DFT results

We ran DFT (r2SCAN) on La8Ru3Rh2 [C2/m, No. 12] and found that its Rh-site Vzz is -6.82 ×10²¹ V/m² and its rhodium electric field gradient (EFG) asymmetry parameter is 0.43.
When Fe2Co3Ge [P-3m1, No. 164] is calculated with DFT (r2SCAN), the n(Fe 3d) per atom summed over filled states is 6.6, the iron 3d band centre (filled states only, Fermi level at zero) is -3.75 eV, the n(Co 3d) per atom summed over filled states is 7.9, the cobalt 3d band centre (filled states only, Fermi level at zero) is -2.86 eV, the n(Ge 4s) per atom summed over filled states is 1.5 and the germanium 4s band centre (filled states only, Fermi level at zero) is -10.39 eV.